DFT results

formula  symmetry  system  theory  remark  result
zinc-blende BP  F-43m  +1.5% biaxial strain in the (001) plane  GFN1-xTB (tight binding)  -  wavenumber of the lowest-lying optical phonon at the Brillouin zone centre (negative if imaginary) 764.2 cm^-1
TlIn2P3  I-4m2  -  PET-OMat-S (machine-learned potential)  -  wavenumber of the lowest-lying optical phonon at the Brillouin zone centre (negative if imaginary) 44.73 cm^-1
2H-WSe2  P63/mmc  +3% uniaxial strain along [11-20], other dimensions held  PBE+D3(BJ)  -  wavenumber of the lowest-lying optical phonon at the Brillouin zone centre (negative if imaginary) 23.42 cm^-1
HfSnO4  P-4m2  at 3 GPa  GGA-PBE  -  wavenumber of the lowest-lying optical phonon at the Brillouin zone centre (negative if imaginary) 36.72 cm^-1; mean electronic dielectric constant ε$_∞$ 5.216; directionally averaged long-wavelength refractive index 2.284
AlCoPt  P3m1, no. 156  -  EAM (force field)  doubtful: it relaxed to a cell whose proportions differ from the given one's by over 8%  wavenumber of the lowest-lying optical phonon at the Brillouin zone centre (negative if imaginary) 93.89 cm^-1
stannite-type CZTSe  -  +0.5% biaxial strain parallel to (100)  PET-MAD-S 1.6 (machine-learned potential)  -  wavenumber of the lowest-lying optical phonon at the Brillouin zone centre (negative if imaginary) 60.31 cm^-1
hcp indium  P6$_3$/mmc, no. 194  -  r²SCAN  -  wavenumber of the lowest-lying optical phonon at the Brillouin zone centre (negative if imaginary) 29.32 cm^-1
Cs$_4$S$_4$Sn  P$\bar{4}$3m, no. 215  -  GGA-PBE  -  wavenumber of the lowest-lying optical phonon at the Brillouin zone centre (negative if imaginary) 26.41 cm^-1
NbO$_6$SbSn$_2$  Pmm2, no. 25  -  MACE-MPA-0 (machine-learned potential)  -  wavenumber of the lowest-lying optical phonon at the Brillouin zone centre (negative if imaginary) -209.2 cm^-1
Li2AuP  P63/mmc  +2.4% biaxial strain in the (0001) plane, other dimensions held  MACE-MPA-0 (machine-learned potential)  -  wavenumber of the lowest-lying optical phonon at the Brillouin zone centre (negative if imaginary) 17.57 cm^-1
PtNiSi  F-43m  at 15 GPa  GGA-PBE  -  wavenumber of the lowest-lying optical phonon at the Brillouin zone centre (negative if imaginary) 217.0 cm^-1
LaTaO$_4$ (lanthanum tantalate)  P$\bar{4}$m2, no. 115  -  GGA-PBEsol  -  wavenumber of the lowest-lying optical phonon at the Brillouin zone centre (negative if imaginary) -205.4 cm^-1